[SevenNet-l3i5 (machine-learned potential)] Mo-Rh compound MoRh4 [I4/m]: bulk modulus B = 255 GPa